Simulation summary

GeSi₂N₄ in Pm; LDA (remark: doubtful: it includes the strain energy of another functional's geometry); enthalpy of formation -1.03 eV/atom